Computed values

In2Te3 [Imm2], r2SCAN+rVV10 optimized structure by r2SCAN+rVV10 with independent particles and HSE06's gap (remark: at long wavelengths) -> refractive index 3.01, birefringence 0.125
gamma-CuBr [F-43m] by revPBE+D3 (remark: of the electrons alone, at long wavelengths) -> refractive index 2.43, birefringence 0.000; vs measured: refractive index 2.09 (at 656 nm)
fergusonite LaNbO4 [C2/c] by revPBE+D3 (remark: of the electrons alone, at long wavelengths) -> refractive index 2.15, birefringence 0.0523; vs measured: refractive index 2.087 (at 589 nm, least principal value)
tetragonal ADA (NH6AsO4) by PBEsol (remark: of the electrons alone, at long wavelengths) -> refractive index 1.60, birefringence 0.0956; vs measured: refractive index 1.5583 (at 1000 nm, in the basal plane)
ilmenite-type CoTiO3, with r2SCAN cell and atomic positions by HSE06 (remark: on the structure from r²SCAN, of the electrons alone, at long wavelengths) -> refractive index 2.29, birefringence 0.176
double perovskite Ba2YTaO6 [Fm-3m] by revPBE (remark: of the electrons alone, at long wavelengths) -> refractive index 2.14, birefringence 0.000
wurtzite BeO [P63mc] by HSE06+D3 (remark: of the electrons alone, at long wavelengths) -> refractive index 1.71, birefringence 0.0157; vs measured: refractive index 1.719 (bromellite (wurtzite type), at 589 nm), size of the birefringence 0.015 (bromellite, at 589 nm)
Ba3MgNb2O9 [P-3m1] by r2SCAN+D3 (remark: of the electrons alone, at long wavelengths) -> refractive index 2.12, birefringence 0.0323
alpha′-NaV2O5 by revPBE+D3 (remark: of the electrons alone, at long wavelengths) -> refractive index 2.72, birefringence 1.34
NaBrO3 [P213] by LDA (remark: of the electrons alone, at long wavelengths) -> refractive index 1.76, birefringence 0.000; vs measured: refractive index 1.616 (cubic, single crystal, at 589 nm)
cubic Mg2Si by r2SCAN (remark: of the electrons alone, at long wavelengths) -> refractive index 3.52; vs measured: refractive index 4 (at 550 nm, approximate value)
CaCuP2O7 [P21/c] by PBE (remark: of the electrons alone, at long wavelengths) -> refractive index 1.88, birefringence 0.198
rocksalt CaSe [Fm-3m] by r2SCANh (remark: of the electrons alone, at long wavelengths) -> refractive index 2.21, birefringence 0.000; vs measured: refractive index 2.274 (B1, at 589 nm)
cubic perovskite RbMnF3, at the r2SCAN+D4 geometry by HSE06 (remark: on the structure from r²SCAN+D4, of the electrons alone, at long wavelengths) -> refractive index 1.51, birefringence 0.000; vs measured: refractive index 1.478 (at 589 nm)
BiMg2VO6 [Pnma] by r2SCAN (remark: of the electrons alone, at long wavelengths) -> refractive index 1.94, birefringence 0.147
Bi2MoO6 [P21/c], r2SCAN+rVV10 optimized structure by r2SCAN (remark: of the electrons alone, at long wavelengths) -> refractive index 2.29, birefringence 0.0306
BaNiF4 [Cmc21] by revPBE+D3 (remark: of the electrons alone, at long wavelengths) -> refractive index 1.71, birefringence 0.185
cubic perovskite RbCoF3 by PBE+D3 (remark: of the electrons alone, at long wavelengths) -> refractive index 1.77, birefringence 0.000; vs measured: refractive index 1.511 (at 589 nm)
TlTiO(PO4) [Pna21] by PBE0 (remark: of the electrons alone, at long wavelengths) -> refractive index 1.96, birefringence 0.0556
MnNb2O6 [Pbcn], with r2SCAN cell and atomic positions by HSE06 (remark: on the structure from r²SCAN, of the electrons alone, at long wavelengths) -> refractive index 2.22, birefringence 0.107
rock-salt CsF [Fm-3m], on the r2SCAN structure by r2SCAN with independent particles and r2SCAN's gap, at long wavelengths -> refractive index 1.56, birefringence 0.000; vs measured: refractive index 1.506 (cubic, single crystal, at 300 nm, 298 K)
trigonal Se [P3221] by r2SCAN (remark: of the electrons alone, at long wavelengths) -> refractive index 2.86, birefringence 0.769; vs measured: refractive index 2.78 (trigonal, at 10000 nm, in the basal plane, constant over 9-23 um), size of the birefringence 1.04 (trigonal)
wurtzite ZnS by HSE06 (remark: of the electrons alone, at long wavelengths) -> refractive index 2.26, birefringence 0.0201; vs measured: ZnS (phase not stated): refractive index 2.368 (single crystal, at 589.3 nm, 300 K); ZnS (wurtzite, P63mc): size of the birefringence 0.004 (single crystal, at 1400 nm)
Sr(NO3)2 [Pa-3] by PBE (remark: of the electrons alone, at long wavelengths) -> refractive index 1.58, birefringence 0.000; vs measured: refractive index 1.5878 (cubic, at 589 nm)